Calculated properties

crystal, symmetry, case, method, remark, result
InGaZnO4, "P2/m, monoclinic", "V_In–N_O complex, Ga and Zn ordered in rows, charge -1, spin 1/2, on the In site with 6 O at a mean 2.19 Å and the O site with 1 Ga and 3 In at a mean 2.15 Å, about C1 symmetry, nucleus: In with 5 O at 2.03 to 2.18 Å, 3.34 Å from the atom with the most spin", PBEsol on HSE06 geometries, this charge is never the stable one; the isotropic part lacks core polarization, "A_iso(¹¹⁵In) 13.7 MHz; axial component of the ¹¹⁵In hyperfine tensor, (A∥ − a_iso)/2 1.75 MHz"
Ge dangling bond bonded to two Si atoms and one Ge atom near the interface between SiO2 and fully relaxed Si0.25Ge0.75(001), -, "1.4 Å into the Si0.25Ge0.75 from interface 1, total charge 0, reaction: Ge• + HCl → Ge-Cl + H", HSE06 hybrid DFT, one path at one site in one model; not checked against measurements, reaction energy from isolated reactants to isolated products 1.66 eV
adsorbate-free Al(111), -, "C atom (bonded to F and 2 C; one of 2 alike) of intact adsorbed hexafluorobutadiene, θ = 0.91 nm⁻²", r2SCAN+rVV10, "at best metastable, as a reacted form is lower", bond length d(C-F) 1.34 angstrom; lower end of the C–C bond-length range 1.34 angstrom; longest C–C bond length 1.50 angstrom; height h above the top non-H atom of the adsorbate-free slab 3.0 angstrom
"bare θ-TaN(0001), ending in Ta", -, "etch step SF6(g) → 3 F (each on 1 Ta) + SF3 (near the surface, with no covalent bond to it), where the SF3 is held as a cation (SF6 breaking its S-F bond), 0.89 nm² cell", RPBE//r2SCAN+rVV10, "not checked against measurements; its electronic state is in doubt; the surface is metastable, as it has a lower form", reaction barrier with respect to the adsorbed reactant 0.21 eV; energy of the TS referenced to the separated reactants 0.37 eV; energy barrier for the back reaction 4.91 eV; highest overall barrier between any state and a later state on the energy profile 0.37 eV
amorphous In-Zn oxide (In:Zn = 2:1), -, "O atom (of a hydroxyl; neighbours Zn at 1.99 Å (which has 4 O), In at 2.30 Å (6 O), In at 2.46 Å (6 O); H at 0.983 Å; 0.98 Å from the defect) at interstitial H (charge +1; as a hydroxyl; nearest metals Zn at 2.4 Å, Zn at 2.6 Å, In at 2.7 Å, In at 2.9 Å and In at 2.9 Å)", LAK ΔSCF on r2SCAN geometries, "a learned potential made the glass; without the cell's charged background, about 0.2 eV higher per unit of positive charge", O 1s core-level binding energy shift relative to the O average in the defect-free film 1.99 eV
"thermal ALD of RuAl on Al-terminated RuAl(100) from RuH2(PF3)4, then Al(CH3)3, then H2", -, "doses: 10 Pa for 2 s then 100 Pa for 10 s then 100 Pa for 10 s, with 5 s purges", a mean-field microkinetic model on RPBE//rev-vdW-DF2 (worse than guessing on published processes), "this model missed its lab check; growth from the precursor alone may be false; no growth of RuAl; that may be false, as this functional puts deposition too far uphill; the co-reactant alone keeps depositing its own metal; not yet steady", net Al GPC at 400 °C 0.12 atoms/nm²
rupture of the Si–N linkage of Si(NH2)2(OH)–NHSiH3 (a molecular model of silicon nitride) on reaction with the F⁻ ion in water, -, "no explicit water beyond the model, etchant concentration 1 mol·L⁻¹, associative mechanism", ωB97M-V/SMD//B3LYP-D4, this method missed its lab check; with so few waters the barrier may be far off; ωB97M-V's Si-N barriers are far below those from measured etch rates, gas-phase electronic component of the free-energy barrier at 25 °C 66.7 kJ/mol; continuum solvation contribution to ΔG‡ at 25 °C 18.4 kJ/mol; ΔZPE term of the free-energy barrier ΔG‡ at 25 °C -9.5 kJ/mol; thermal enthalpy contribution to ΔG‡ at 25 °C 0.3 kJ/mol; contribution of the entropy of activation to ΔG‡ at 25 °C (−TΔS‡) -3.5 kJ/mol
α-cristobalite SiO2(101) slab with a surface concentration of 4.9 F atoms per nm², -, "ligand transfer F* + BI3 → I* + BFI2, which hands I to a top Si atom (originally bonded to 3 O and 1 F), 1.63 nm² slab cell", HSE06-D3(BJ)//r2SCAN+rVV10, not checked against measurements, "initial-state adsorption energy E_ads (negative values indicate binding) -0.54 eV; reaction energy from the separated reactants to the separated products -0.13 eV; energy of the adsorbed products relative to the separated reactants, before desorption -0.60 eV; E_des(product) 0.48 eV"
HfSiO4, I41/amd, "Bi on Hf's site, charge +1, atom: Si with 4 O at 1.61 to 1.64 Å, 3.0 Å from the defect", r2SCAN ΔSCF, such values missed their lab check; the frozen core may make Si's shifts 10 to 20% too large, ΔEB(Si 2p) relative to the perfect crystal 0.44 eV; initial-state contribution to the Si 2p core-level shift relative to the perfect crystal 0.50 eV; final-state contribution to the Si 2p core-level shift relative to the perfect crystal -0.06 eV
Al substituting for Ga near the a-Al2O3/a-InGaZnO4 interface, -, "a-InGaZnO4 side, 0.3 Å from interface 2, site with 5 O nearest neighbors", HSE06 hybrid DFT, one site in one model; involves a charge at which the stack's own anions bond to each other; not converged with the cell's size; this method missed its lab check, "Et − Ev (+2/0), a-InGaZnO4 1.48 eV; conduction band minimum of amorphous InGaZnO4 minus the (+2/0) charge transition level 1.14 eV; Et − Ev (+2/0), a-Al2O3 1.36 eV; conduction band minimum of amorphous Al2O3 minus the (+2/0) charge transition level 4.08 eV"
cubic Y2O3, Ia-3, "Al on Y's site, on the Y site with 6 O neighbours at a mean 2.28 Å, net spin 0 μB at charge 0 and 1 μB at charge -1", r2SCAN meta-GGA, this method missed its lab check, transition level ε(-1/0) measured from the VBM 4.51 eV; transition level ε(-1/0) measured down from the CBM 0.16 eV
O at the coincidence-site interface formed by joining Cu(111) to W(110), -, "energetically preferred interstitial position, 1.11 nm² per solute atom, surface-cell ratio 10:8, rotation angle 5.3°, -0.3% and -2.3% strain applied to W", r2SCAN meta-GGA, "not checked against measurements; an idealized interface, with no sites tried inside the W", "solute segregation energy, referenced to an interstitial site in bulk Cu (negative values favour segregation) -1.28 eV"
Si–N bond cleavage by aqueous H2F3⁻ in the silicon nitride cluster model Si(NHSiH3)F2-NHSiH3, -, "microsolvated by 3 extra waters, 1 mol/L etchant, associative route", ωB97M-V/SMD//B3LYP-D4, this method missed its lab check, "ΔE_elec of the reactant complex vs. separated reactants -30.2 kJ/mol; TS1 electronic energy relative to infinitely separated reactants (Si-F bond forming, H transferring) -26.2 kJ/mol; electronic energy of the first intermediate (adduct) relative to the separated reactants -67.7 kJ/mol; TS2 electronic energy (2 × H transfer, vs. free reactants) -61.2 kJ/mol; relative electronic energy of the second intermediate (adduct, separated reactants set to zero) -88.1 kJ/mol; relative electronic energy of the third saddle point, Si-F bond forming and one H transfer, referenced to the infinitely separated reactants -71.9 kJ/mol"
adsorbate-free Ru(0001), -, "loss peak (mostly the symmetric C-H stretch of CH3 bonded to O) in the infrared difference spectrum (after less before, reacting groups only, field normal to the surface, 20 cm-1 line width) of the step OMe* + H* → MeOH (earlier: MeOH dissociates at a bond to H), 1.0 nm² per periodic cell", r2SCAN+rVV10, not checked against measurements; the product may have lower forms, IIR lost per cell (one line of equal height) 23 km/mol
amorphous Ga-Zn oxide (Ga:Zn = 1:5), -, "O atom (bonded to 4 Zn; 3.96 Å from the defect) at an O vacancy (charge 0; the missing O was bonded to 1 Ga and 3 Zn; nearest metals Ga at 1.5 Å, Zn at 1.6 Å, Zn at 2.7 Å, Zn at 2.8 Å and Zn at 3.1 Å)", r2SCAN meta-GGA, such values missed their lab check; a learned potential made the glass, ¹⁷O quadrupolar coupling constant C_Q 2.48 MHz; electric-field-gradient (EFG) asymmetry η 0.64
reaction Ti(N(CH3)2)2Cl2* → Ti(CH3NCH2)(N(CH3)2)Cl2* + H* on Al-terminated γ-TiAl(110) precovered with 6.6 H per nm², -, slab cell with a surface area of 1.37 nm², harmonic transition-state theory on r2SCAN+rVV10//rev-vdW-DF2, "the same calculation in rev-vdW-DF2 missed its lab check on clean surfaces' barriers; the energy of spin polarization is rev-vdW-DF2's; the layer rearranges into a lower form than its reference; the layer has a lower arrangement that the search missed; counts from the reactant's rearranged layer; the top may be too high, as its layer is in a higher form than the reactant's; the slab's lower magnetic state isn't used; may be too fast, as any rise to the separated fragments isn't counted", log10 of the forward rate constant in s⁻¹ at 200 °C -4.6; log10 of the forward rate constant in s⁻¹ at 300 °C -1.4; log10 of the forward rate constant in s⁻¹ at 400 °C 0.9